{"compound": "ZnGePSb", "space_group": "Cc", "method": "mTASK", "remark": "doubtful", "electron band mass [m_0]": 0.19}
{"compound": "Ca1 Ge2 In2", "space_group": "C2/m", "method": "BEEF-vdW", "atomic volume [Å3/atom]": 26.4}
{"compound": "Re2 Se3 Te1", "space_group": "P-6m2", "method": "rMS-RPBEl", "remark": "doubtful: it includes the strain energy of another functional's geometry", "formation energy [eV per atom]": 0.10}
{"compound": "Co1 Rh1 Ta1 Zn1", "space_group": "I-4m2", "system": "P = 5 GPa", "method": "HSE06", "lowest ω_opt(Γ) (< 0 if imaginary) [cm⁻¹]": 152.1}
{"compound": "Au1 I2 K3", "space_group": "I4/mmm", "method": "rev-vdW-DF2", "computed VBM–CBM gap [eV]": 3.04}
{"compound": "MgAu5Al", "space_group": "P4/mmm", "method": "r²SCAN+SOC", "atomic volume [Å3/atom]": 17.6}
{"compound": "AuLi2PSe4", "space_group": "I-42m", "method": "MACE-MPA-0 (machine-learned potential)", "maximum zone-centre phonon frequency ω_max of the modelled cell [cm⁻¹]": 339.6}
{"compound": "Ge2 S1 Se3", "space_group": "C2/m", "method": "r²SCAN+rVV10", "density of states within about 0.4 eV of the Fermi energy [states/eV per atom]": 0.173}
{"compound": "Hg1 Mg3 Mn2 Se6", "space_group": "P3m1", "method": "r²SCAN+rVV10", "remark": "not the ground state", "harmonic mean of the directional hole effective masses [m_0]": 0.432, "largest single-site spin moment (m_max) [μB]": 4.502}
{"compound": "Cr1 Fe2 Pd2", "space_group": "I4/mmm", "system": "P = 3 GPa", "method": "r2SCAN", "remark": "doubtful", "volumetric strain [%]": -2.012}
{"compound": "C1 N1 Ta2 Zr2", "space_group": "P3m1", "method": "r²SCAN+SOC", "density of states within about 0.2 eV of the Fermi energy [states/eV per atom]": 0.546}
{"compound": "Heusler VNi2Al", "method": "LDA", "remark": "doubtful: it includes the strain energy of another functional's geometry", "formation energy [eV per atom]": -0.40}
{"compound": "Mg3Cd", "space_group": "Fm-3m", "system": "on the lattice of Mg3Nd", "method": "PBEsol", "lowest ω_opt(Γ) (< 0 if imaginary) [cm⁻¹]": 74.17}
{"compound": "Ni3In", "space_group": "Pm-3m", "method": "PBEsol", "lowest ω_opt(Γ) (< 0 if imaginary) [cm⁻¹]": 133.8}
{"compound": "HfWSi2C4", "space_group": "P3m1", "method": "PBEsol", "lowest ω_opt(Γ) (< 0 if imaginary) [cm⁻¹]": 50.45}
{"compound": "Ge1 Si2 Sn1", "space_group": "Fmm2", "system": "[001] axis strained uniaxially by +1.5%", "method": "OFR2", "E(ε) − E(0) [meV per atom]": 0.801, "stress along the uniaxial loading direction (positive for tension) [GPa]": 1.510}
{"compound": "anti-CdI2-type Ta2C", "system": "(11-20)-plane biaxial strain: +1.6%", "method": "SCAN+rVV10", "remark": "doubtful", "average electron speed at the Fermi level [10⁵ m/s]": 4.252}
{"compound": "Cl6 Cs1 In1 Pb1", "space_group": "P312", "system": "[11-20] axis strained uniaxially by -1.6%", "method": "MACE-MPA-0 (machine-learned potential)", "remark": "without LO-TO splitting", "top zone-centre optical mode [cm⁻¹]": 253}
{"compound": "Bi1 In1 O4", "space_group": "P2/c", "system": "same cell size and shape as YBiO4", "method": "r²SCAN0", "computed VBM–CBM gap [eV]": 1.77}
{"compound": "Br6 Cd1 Rb2 Sn1", "space_group": "R3", "method": "PBEsol", "harmonic mean of the directional hole effective masses [m_0]": 0.632}
{"compound": "La2Ti2O7", "space_group": "C2/m", "method": "PBEsol", "εs": 12.9, "expt.": "La2Ti2O7 (P21): static permittivity = 58"}
{"compound": "Gd2 La2 N3 O1", "space_group": "Pm", "method": "PBEsol", "remark": "without LO-TO splitting", "top zone-centre optical mode [cm⁻¹]": 476}
{"compound": "K2 Nb1 O6 Ru1", "space_group": "Fm-3m", "method": "TPSS", "remark": "doubtful: a missing or small moment may come from starting with too little spin, or none", "density of states within about 0.2 eV of the Fermi energy [states/eV per atom]": 0.549}
{"compound": "K1 Na2 O4 V1", "space_group": "I-42m", "system": "P = 2.5 GPa", "method": "PBEsol", "atomic volume [Å3/atom]": 14.2}